Simulation summary

α-Ti, dilute Ge impurity by DFT-r2SCAN -> solution energy of Ge on the Ti site -1.42 eV, heat of solution of germanium on the titanium sublattice at the solubility limit 0.59 eV, relaxation volume of Ge on the Ti site -5.1 Å3